Calculated properties

Q: What does r2SCAN give for a freestanding 0.97-nm-diameter nanowire oriented along the [10-10] direction of tungsten carbide (WC) (P-6m2, No. 187) (periodic W18C18 cell of 36 atoms, current parallel to the wire, at 300 K) (remark: not checked against measurements; magnetic here, unlike the bulk, perhaps spuriously; functionals differ widely on its moments; another spin state competes; very sensitive to the Fermi level)?
A: The ballistic conductance at -0.1 eV relative to the Fermi level is 1.98 G₀, the ballistic conductance at +0.1 eV relative to the Fermi level is 2.87 G₀ and the ballistic conductance at +0.2 eV relative to the Fermi level is 1.99 G₀.

Q: What does G0W0 from r2SCAN + r2SCAN relaxation energies give for substitutional gold on the zirconium site in zirconium orthosilicate (ZrSiO4) (I41/amd, No. 141) (remark: spin-orbit coupling matters here, and is left out; less sure for a partly filled d or f shell; the host's gap may be too narrow; not converged with the cell's size; not checked against measurements)?
A: The (0/+1) defect level above the top of the valence band is 0.90 eV, the (−2/−1) defect level above the top of the valence band is 2.85 eV and the (−3/−2) defect level above the top of the valence band is 5.26 eV.

Q: What does r2SCAN+rVV10 give for the band of the O-H stretch of OH bonded to Si (one mode per cell) at the reacting site after the step O-SiMe3* + AlCl3 → O-AlCl2* + SiMe3Cl (earlier: SiMe3(NMe2) binds at O-H and loses NMe2 as HNMe2) on hydroxylated (101) face of α-cristobalite SiO2 with 4.9 OH nm⁻² present as single silanols (cell area 1.6 nm²) (remark: the product may have lower forms)?
A: The mean internuclear distance r of the bonds taking part in the stretch is 0.963 angstrom and the longitudinal Cartesian force constant between the bonded atoms is 49.4 eV/Å².

Q: What does RPBE give for H at the Σ9 (114)[1-10] symmetric tilt grain boundary in bcc W (1.17 solute atoms per nm²) (remark: the same calculation in r2SCAN missed its lab check)?
A: The strongest-binding-site segregation energy, relative to the most stable site in bulk W (negative if bound) is -1.02 eV.

Task: estimate the harmonic transition-state theory on rev-vdW-DF2 result for the reaction Rh(cod)(Cp)* → Rh(cod)* + (Cp)* on Rh(111) precovered with 1.3 (Cp) per nm² (1.57 nm² cell, cod: 1,5-cyclooctadiene) (remark: this method missed its lab check on clean surfaces' barriers; the path may rise further; any barrier to entering the layer is left out; only an estimate, as no saddle converged; may be too fast, as any rise to the separated fragments isn't counted).
Answer: log₁₀ of the reaction probability per gas-surface collision at 300 °C, without blocking by the layer -0.1

Q: What does PBEsol give for one Re atom on an otherwise adsorbate-free monoclinic HfO2(-111) slab (no chemical reaction with the support) (remark: the same calculation in r2SCAN+rVV10 missed its lab check; rests on an intact structure that is metastable against reacting with the surface)?
A: The E_b = E_slab + E_atom − E_slab+atom is 2.72 eV.

Q: What does r2SCAN give for an O atom (bonded to 1 Ga and 2 Zn; 2.89 Å from the defect) at an O vacancy holding two H (charge +2; as one H on metal and a hydroxyl; the missing O was bonded to 1 Ga and 3 Zn; nearest metals Zn at 1.7 Å, Zn at 2.0 Å, Zn at 2.9 Å, Ga at 3.0 Å and Zn at 3.1 Å) in amorphous ternary oxide containing gallium and zinc in a mole ratio of 1 to 2 (remark: such values missed their lab check; a learned potential made the glass; includes a lasting rearrangement of the glass)?
A: The ¹⁷O NMR quadrupolar coupling parameter C_Q is 5.32 MHz and the EFG tensor asymmetry is 0.22.

Q: What does PBEsol give for P21/c ZrO2 co-doped with 6.25% Y on the cation sublattice and 3.12% Cl on the anion sublattice (fully relaxed Zr30Y2O62Cl2 supercell, one special quasi-random structure) (remark: not checked against measurements)?
A: The smallest pseudocubic lattice constant is 5.153 angstrom, the middle pseudocubic lattice parameter is 5.275 angstrom and the longest edge of the pseudocubic cell is 5.282 angstrom.